First-principles data

Compound & Space group & Case & Theory & Result \\
\hline
B₂AlP₂Sb & P3m1, trigonal & - & PET-OMAD-S (machine-learned potential) & G_Hill 61.65 GPa; VRH-averaged elastic modulus E 154.7 GPa; elastic modulus C11 184.5 GPa; elastic modulus C12 62.26 GPa; elastic modulus C13 55.49 GPa; elastic modulus C33 235.9 GPa \\
Sn₃Se₂Te & P-3m1, trigonal & - & DFT (LDA) & G_Hill 31.36 GPa; VRH-averaged elastic modulus E 79.45 GPa; elastic modulus C11 97.53 GPa; elastic modulus C12 28.75 GPa; elastic modulus C13 44.99 GPa; elastic modulus C33 78.31 GPa \\
InScAl₂N₄ (indium scandium aluminum nitride) & I-4, tetragonal & - & DFT-PBEsol & G_Hill 70.73 GPa; VRH-averaged elastic modulus E 186.2 GPa; elastic modulus C11 232.1 GPa; elastic modulus C12 140.2 GPa; elastic modulus C13 143.8 GPa \\
ZrHfN2 & R-3m & on the lattice of ZrTiN2 & PET-OMAD-S (machine-learned potential) & G_Hill 188.9 GPa; VRH-averaged elastic modulus E 486.6 GPa; elastic modulus C11 621.4 GPa; elastic modulus C12 224.1 GPa; elastic modulus C13 307.6 GPa; elastic modulus C33 527.9 GPa \\
zincblende SiGe & F-43m, cubic & - & PET-OMAD-S (machine-learned potential) & G_Hill 46.31 GPa; VRH-averaged elastic modulus E 115.7 GPa; elastic modulus C11 121.0 GPa; elastic modulus C12 54.57 GPa; elastic modulus C44 57.87 GPa; maximum phonon frequency at Γ (simulation cell) 402.9 cm-1 \\
Cu-Au-Sn compound CuAuSn & I4/mmm, tetragonal & - & PET-OMAD-S (machine-learned potential) & G_Hill 29.95 GPa; VRH-averaged elastic modulus E 81.86 GPa; elastic modulus C11 132.3 GPa; elastic modulus C12 79.93 GPa; elastic modulus C13 85.27 GPa; elastic modulus C33 162.0 GPa \\
NbTa₂VC₄ (niobium tantalum vanadium carbide) & P4/mmm, tetragonal & - & MACE-MPA-0 (machine-learned potential) & G_Hill 203.1 GPa; VRH-averaged elastic modulus E 508.9 GPa; elastic modulus C11 715.4 GPa; elastic modulus C12 160.9 GPa; elastic modulus C13 157.4 GPa; elastic modulus C33 706.2 GPa \\
CsNa₃Cl₄ (cesium sodium chloride) & Pm-3m, cubic & - & DFT-PBEsol & G_Hill 9.79 GPa; VRH-averaged elastic modulus E 25.23 GPa; maximum phonon frequency at Γ (simulation cell) 229.6 cm-1; ν (Hill average) 0.288; polycrystalline longitudinal sound velocity 3.680 km/s; transverse elastic wave velocity in the polycrystal 2.007 km/s \\